At the r2SCAN level, Ir (fcc) sigma-9 (114)[11̄0] symmetric tilt boundary containing Ti (solute swapped for an Ir atom 1.7 Å from the plane of the boundary, one per 1.25 nm² of boundary area) (remark: this method missed its lab check) shows a solute binding energy relative to a substitutional site in bulk Ir, negative if bound of -0.04 eV.